DFT results

tetragonal C14H6CoKN2O8 (I41/a) by r2SCAN with spin–orbit coupling -> E_g (r2SCAN+SOC) 2.68 eV